Calculated properties

Ti$_3$Ta$_3$C$_4$N$_2$ (P$\bar{3}$m1, no. 164) by r²SCAN => shear modulus of elasticity 213 GPa, E-modulus 519 GPa
Ni$_3$MnO$_4$ (Pm$\bar{3}$m, no. 221), temperature: 300, grain: 20 by r²SCAN+U (remark: without scattering by spins) => maximum directional κ$_L$ at 300 K from the r2SCAN+U phonon Boltzmann transport equation 27.77 W/mK, κ$_l$,avg (300 K, isotopically pure, BTE, r²SCAN+U) 28.24 W/mK, κ$_{ph}$,a (300 K, r2SCAN+U BTE) 27.77 W/mK, lattice contribution to the thermal conductivity along b at 300 K (Peierls–Boltzmann equation, r2SCAN with a Hubbard U correction) 27.77 W/mK, r²SCAN+U Boltzmann transport lattice thermal conductivity κ$_{lat}$ along [001] at 300 K 27.77 W/mK
TaNb$_6$Al (100) (Pm$\bar{3}$, no. 200) by r²SCAN => surface formation energy 2.39 J/m2
Ba2PbInO6 (C2/m) by r²SCAN+rVV10, from the optical spectrum => free-carrier plasma frequency ω$_p$ 1.91 eV
PaNb$_3$O$_{10}$ (P6mm, no. 183) by r²SCAN+rVV10 => magnetic moment 0.00 Bohr magnetons per atom
InZrSe3 (P-3m1) by r²SCAN+rVV10 => E$_{form}$ -1.19 eV per atom
ZnTaMo$_3$O$_8$ (10$\bar{1}$) (P2$_1$, no. 4) by r²SCAN+U => ionization potential (IP) 4.88 eV
LiCa$_2$Y$_2$AsS$_4$ (31$\bar{2}$) (C2/m, no. 12) by r²SCAN+rVV10 => surface formation energy 0.64 J/m2